Crystal & Symmetry & Case & Functional & Remark & Result & observed \\
\hline
Mn$_{3}$Ge & P6$_{3}$/mmc & external pressure of 4 GPa & r2SCAN meta-GGA & doubtful: the run may have ended in a false, metastable or unconverged electronic or spin state & net magnetic moment μ 1.41 Bohr magnetons per atom & Mn3Ge (D0_22, I4/mmm) at ambient pressure: saturation moment per atom 0.23 μB (298 K, composition Mn3.4Ge) \\
Sr$_{3}$SiN$_{3}$ & R$\bar{3}$ & - & DFT (PBEsol) & - & formation energy from the elements -0.96 eV per atom & - \\
TiNb3CrN5 & Imm2 & - & SevenNet-l3i5 (machine-learned potential) & without LO-TO splitting & maximum zone-center phonon frequency (no LO-TO splitting) 529 cm-1 & - \\
Hf$_{3}$Zr$_{3}$Ru$_{4}$Ir$_{2}$ & P4/mmm & - & r2SCAN meta-GGA & - & lattice parameter along the a axis 4.638 Å; c-axis length 9.623 Å; theoretical density 12.82 g/cm3; average nearest-neighbor distance 2.815 Å & - \\
cadmium metagermanate & R$\bar{3}$c & - & HSE06 hybrid DFT & doubtful: it includes the strain energy of another functional's geometry & formation energy from the elements -1.43 eV per atom & - \\
LiLu$_{2}$NbO$_{6}$ & P2$_{1}$/c & under biaxial strain of +1.6% in the (010) plane, other dimensions fixed & HSE06 hybrid DFT & - & theoretical min. direct gap 5.284 eV; total energy per atom referenced to zero strain 3.855 meV atom⁻¹; mean in-plane normal stress in the tension-positive convention 3.196 GPa & - \\
MnBr3 & R-3 & spins alternating (10-10) planes & r²SCAN+rVV10 & - & theoretical density 4.474 g/cm3; average nearest-neighbor distance 2.433 Å & - \\
Al$_6$IrNiPt$_2$ & P3m1, No. 156 & - & r2SCAN meta-GGA & - & theoretical density 8.708 g/cm3; average nearest-neighbor distance 2.493 Å; lattice parameter along the a axis 4.148 Å; c-axis length 10.28 Å; average distance from the Ir site to its 11 nearest neighbors 2.621 Å & - \\
HfTi$_{2}$Mo$_{2}$N$_{5}$ & R$\bar{3}$m & - & HSE06 hybrid DFT & - & DOS within ~0.2 eV of E$_{F}$ 0.386 states/eV per atom & - \\
TaWSn2S8 & P3m1 & on the lattice of TaWV2S8 & r²SCAN+D3(BJ) & - & bulk modulus B$_{0}$ 82 GPa & - \\
C$_{22}$H$_{18}$B$_{2}$ & P2$_{1}$/c & external pressure of 8 GPa & vdW-DF2 & - & effective mass of electrons 1.32 m0 & - \\
In$_{5}$BP$_{6}$ & C2/m & external pressure of 20 GPa & AM05 & - & DOS within ~0.4 eV of E$_{F}$ 0.340 states/eV per atom & - \\
Li$_{2}$MnSiSe$_{4}$ & I$\bar{4}$2m & (001) plane strained biaxially by +2.25% & HSE06 hybrid DFT & - & volume 23.7 A^3/atom & - \\
HfTaGe & P4/nmm & - & LAK & - & DOS within ~0.2 eV of E$_{F}$ 0.325 states/eV per atom & - \\
Co$_{4}$AgRu$_{5}$ & P4/mmm & -1% uniaxial deformation along [100] & SevenNet-0 (machine-learned potential) & - & volume 12.9 A^3/atom & - \\
Pd$_{2}$In$_{3}$ & P$\bar{3}$m1 & under biaxial strain of -3% in the (10$\bar{1}$0) plane, other dimensions fixed & vdW-DF2 & - & DOS within ~0.2 eV of E$_{F}$ 0.288 states/eV per atom & - \\